C14 ZrAl2 in P63/mmc, at 4.5 GPa by r²SCAN -> V/N 17.0 Å³ per atom
NiSi2 in Fm-3m, +2% biaxial strain in the (111) plane, other dimensions held by GFN1-xTB (tight binding) -> elastic strain energy 7.643 meV atom⁻¹, avg. in-plane stress (+ = tension) 3.764 GPa